First-principles data

r2SCAN predicts that an O vacancy holding one H in amorphous Ga-Zn oxide (Ga:Zn = 1:2) (charge -1, with H bonded to Zn at 1.66 Å, Zn at 1.69 Å, and 2.63 Å from the nearest O) (remark: a learned potential made the glass; this method's wavenumbers just missed their lab check) has a wavenumber of the stiffest harmonic H mode of 1593 1/cm and a q_Bader(H) of -0.44 e. r2SCAN predicts that H interstitial defect in amorphous Ga₂O₃ (charge -1, with H bonded to Ga at 1.52 Å, and 2.39 Å from the nearest O) (remark: a learned potential made the glass; this method's wavenumbers just missed their lab check) has a wavenumber of the stiffest harmonic H mode of 2089 1/cm and a q_Bader(H) of -0.34 e. r2SCAN gives H interstitial in amorphous In-Ga-O (In:Ga = 1:2) (charge -1, with H bonded to Ga at 1.63 Å, Ga at 1.95 Å, and 2.44 Å from the nearest O) (remark: a learned potential made the glass; this method's wavenumbers just missed their lab check) a wavenumber of the stiffest harmonic H mode of 1676 1/cm and a q_Bader(H) of -0.47 e. r2SCAN gives an O vacancy occupied by a single H atom in amorphous In-Ga-Zn-O (In:Ga:Zn = 10:1:1) (charge -1, with H bonded to In at 1.81 Å, In at 2.14 Å, In at 2.38 Å, and 2.43 Å from the nearest O) (remark: a learned potential made the glass; this method's wavenumbers just missed their lab check) a wavenumber of the stiffest harmonic H mode of 1577 1/cm and a q_Bader(H) of -0.48 e. r2SCAN predicts that an O vacancy holding one H in amorphous Ga-Zn oxide (Ga:Zn = 5:1) (charge +1, with H bonded to Ga at 1.64 Å, Ga at 1.94 Å, and 2.60 Å from the nearest O) (remark: a learned potential made the glass; this method's wavenumbers just missed their lab check) has a wavenumber of the stiffest harmonic H mode of 1577 1/cm and a q_Bader(H) of -0.45 e. r2SCAN gives amorphous indium gallium zinc oxide (In:Ga:Zn = 4:1:1 in atomic ratio) with interstitial hydrogen (charge -1, with H bonded to In at 1.86 Å, In at 2.16 Å, In at 2.45 Å, and 2.40 Å from the nearest O) (remark: a learned potential made the glass; this method's wavenumbers just missed their lab check) a wavenumber of the stiffest harmonic H mode of 1273 1/cm and a q_Bader(H) of -0.45 e. r2SCAN predicts that H interstitial in low-density amorphous InGaZnO₄ (5.24 g/cm³) (charge -1, with H bonded to Ga at 1.62 Å, and 2.50 Å from the nearest O) (remark: a learned potential made the glass; this method's wavenumbers just missed their lab check) has a wavenumber of the stiffest harmonic H mode of 1627 1/cm and a q_Bader(H) of -0.45 e. r2SCAN gives an O vacancy holding one H in amorphous In-Zn oxide (In:Zn = 2:1) (charge +1, with H bonded to In at 1.79 Å, In at 2.20 Å, and 2.77 Å from the nearest O) (remark: a learned potential made the glass; this method's wavenumbers just missed their lab check) a wavenumber of the stiffest harmonic H mode of 1597 1/cm and a q_Bader(H) of -0.44 e. r2SCAN predicts that amorphous indium gallium zinc oxide (In:Ga:Zn = 2:1:1 in atomic ratio) with interstitial hydrogen (charge -1, with H bonded to In at 1.84 Å, In at 2.42 Å, and 2.73 Å from the nearest O) (remark: a learned potential made the glass; this method's wavenumbers just missed their lab check) has a wavenumber of the stiffest harmonic H mode of 1298 1/cm and a q_Bader(H) of -0.43 e. r2SCAN gives an O vacancy occupied by a single H atom in amorphous In-Ga-Zn-O (In:Ga:Zn = 5:1:6) (charge +1, with H bonded to In at 1.85 Å, In at 2.13 Å, and 2.71 Å from the nearest O) (remark: a learned potential made the glass; this method's wavenumbers just missed their lab check) a wavenumber of the stiffest harmonic H mode of 1479 1/cm and a q_Bader(H) of -0.49 e. r2SCAN predicts that amorphous indium gallium zinc oxide (In:Ga:Zn = 2:1:3 in atomic ratio) with interstitial hydrogen (charge -1, with H bonded to In at 1.73 Å, and 2.32 Å from the nearest O) (remark: a learned potential made the glass; this method's wavenumbers just missed their lab check) has a wavenumber of the stiffest harmonic H mode of 1714 1/cm and a q_Bader(H) of -0.34 e. r2SCAN predicts that an O vacancy occupied by a single H atom in amorphous In-Ga-Zn-O (In:Ga:Zn = 1:4:1) (charge -1, with H bonded to Ga at 1.64 Å, Ga at 1.92 Å, and 2.30 Å from the nearest O) (remark: a learned potential made the glass; this method's wavenumbers just missed their lab check) has a wavenumber of the stiffest harmonic H mode of 1593 1/cm and a q_Bader(H) of -0.49 e. r2SCAN gives an O vacancy occupied by a single H atom in amorphous In-Ga-Zn-O (In:Ga:Zn = 1:3:2) (charge +1, with H bonded to Ga at 1.65 Å, Ga at 1.85 Å, and 2.70 Å from the nearest O) (remark: a learned potential made the glass; this method's wavenumbers just missed their lab check) a wavenumber of the stiffest harmonic H mode of 1572 1/cm and a q_Bader(H) of -0.46 e. r2SCAN gives an O vacancy occupied by a single H atom in amorphous In-Ga-Zn-O (In:Ga:Zn = 3:2:1) (charge +1, with H bonded to Ga at 1.63 Å, In at 1.96 Å, and 2.53 Å from the nearest O) (remark: a learned potential made the glass; this method's wavenumbers just missed their lab check) a wavenumber of the stiffest harmonic H mode of 1739 1/cm and a q_Bader(H) of -0.46 e. r2SCAN gives an O vacancy holding one H in amorphous In-Ga-Zn oxide (In:Ga:Zn = 2:3:1) (charge -1, with H bonded to Ga at 1.65 Å, Zn at 1.72 Å, and 2.53 Å from the nearest O) (remark: a learned potential made the glass; this method's wavenumbers just missed their lab check) a wavenumber of the stiffest harmonic H mode of 1740 1/cm and a q_Bader(H) of -0.45 e.